Simulation summary

When Na2Ca4Ni3ScO12 in No. 5 is calculated with r2SCAN, the formation energy is -2.24 eV per atom.
We ran r2SCAN on MoFeC in Fdd2 and found that its formation energy is 0.08 eV per atom.
We ran r2SCAN+U on Fe2GeO5 in No. 55 and found that its formation energy is -1.72 eV per atom.
When PtZn2 in No. 187 (NM calculation) is calculated with r2SCAN, the formation energy is -0.39 eV per atom.
When Fe2ScIrO6 in No. 164 is calculated with r2SCAN, the formation energy is -1.92 eV per atom.
We ran r2SCAN on YC3N5 in P21/c and found that its formation energy is -0.55 eV per atom.
When V4MnNiIrSn in Pmm2 is calculated with r2SCAN, the formation energy is -0.23 eV per atom.
When CoAlSi in No. 11 is calculated with r2SCAN, the formation energy is -0.36 eV per atom.
We ran r2SCAN+D4 on GeSb4Se4 in No. 164 and found that its formation energy is -0.17 eV per atom.
When Mo2SiO7 in No. 1 is calculated with r2SCAN+rVV10, the formation energy is -2.36 eV per atom.
When ErFe3B2 in No. 191 is calculated with r2SCAN, the formation energy is -0.27 eV per atom.
When CaFe6O10 in No. 2 is calculated with r2SCAN+U, the formation energy is -1.88 eV per atom.